When N on O's site in amorphous In-Ga-Zn oxide (In:Ga:Zn = 1:1:2) (at an O site originally bonded to Ga at 1.86 Å, Ga at 1.88 Å, Zn at 1.99 Å, Fermi level at the conduction band minimum, against ½N2 and ½O2) is calculated with DD-PBE0 (remark: a learned potential made the glass; not checked against measurements, and a related check on crystals missed; a single hole may be bound too weakly; one site in one model), the formation energy (charge 0) is 4.49 eV.

When SiBr2I adsorbed on Si-terminated HfSi(210) (axes b < c < a) is calculated with RPBE//rev-vdW-DF2 (remark: the same calculation in rev-vdW-DF2 missed its lab check), the formation energy (against HBr(g), SiH4(g), HI(g) and H2(g)) is -3.18 eV.

When Mo(111) with adsorbed CH<sub>3</sub>C(CH)N is calculated with RPBE//rev-vdW-DF2 (remark: the same calculation in rev-vdW-DF2 missed its lab check), the formation energy (against CH4(g), NH3(g) and H2(g)) is 2.68 eV.

We ran RPBE//rev-vdW-DF2 on CHCHCHCHC on Si-terminated h-MoSi<sub>2</sub>(10-11) (remark: the same calculation in rev-vdW-DF2 missed its lab check) and found that its formation energy (against CH4(g) and H2(g)) is 6.52 eV.

We ran r2SCAN+rVV10//rev-vdW-DF2 on Rh(111) with adsorbed Rh(CH<sub>3</sub>)(PF<sub>3</sub>)<sub>2</sub> (remark: the same calculation in rev-vdW-DF2 missed its lab check; the slab's lower magnetic state isn't used) and found that its formation energy (against Rh(s), CH4(g), HF(g), PH3(g) and H2(g)) is -5.23 eV.

When CH<sub>2</sub>CNHC(ads) on CoSi(100) with Co/Si termination is calculated with rev-vdW-DF2 (remark: this method missed its lab check), the formation energy (against CH4(g), NH3(g) and H2(g)) is 4.23 eV.

When amorphous indium gallium oxide (In:Ga = 2:1 in atomic ratio) with interstitial fluorine (site occupied as fluoride at defect charge -1, F lying 1.93 Å from one Ga and 2.18 and 2.48 Å from two In cations, electron chemical potential at the CBM, ½F<sub>2</sub> reference state) is calculated with HISS (remark: a learned potential made the glass; not checked against measurements; one site in one model; includes a lasting rearrangement of the glass), the formation energy (charge -1) is -3.50 eV.

We ran DD-PBE0 on two H at a single O vacancy site in amorphous In Ga Zn oxide with In, Ga and Zn in the atomic ratio 3:2:1 (site-averaged, Fermi level at the conduction band minimum (n-type limit), ½O<sub>2</sub> and ½H<sub>2</sub> references) (remark: a learned potential made the glass; not checked against measurements) and found that its formation energy (charge +2) is 3.17 eV and its formation energy (charge 0) is 3.92 eV.